We ran r²SCAN+U on Fe2O3 (P-31c) and found that its largest local moment is 3.99 μ_B, its Js is 0.00 T and its energy of the lowest non-ferromagnetic order relative to the ferromagnetic state is -256 meV per magnetic atom. In experiments on Fe2O3 (α, corundum, R-3c), the ordered moment is 5 μB (for Fe, approximate, neutron diffraction). In experiments on Fe2O3 (γ (maghemite)), the saturation magnetisation is 0.547 T.